Computed values

| Compound | Space group | Method | ΔH_f [eV atom⁻¹] |
|---|---|---|---|
| In3Ga4P2As5 | Cm | DFT-PBEsol | -0.26 |
| Mg2Cd2HgSeTe4 | Cm | DFT-PBEsol | -0.54 |
| BaAg2In2 | P4/nmm | DFT-PBEsol | -0.31 |
| Ti6SiC2N2 | C2/m | DFT-PBEsol | -1.06 |